HISS run on oxygen vacancy near the a-La₂O₃/a-SiO₂ interface, 4.0 Å from interface 2 in a-La₂O₃, coordinated by 4 La (remark: one site in one model; a metastable level in HSE06; the glass itself may hold the carrier; the defect moves or rebonds away from this site; not converged with the cell's size; a lower structure may be missing; the same calculation in HSE06 missed its lab check) finished: thermodynamic transition level ε(+2/+1) relative to the valence band maximum of amorphous La₂O₃ = 5.28 eV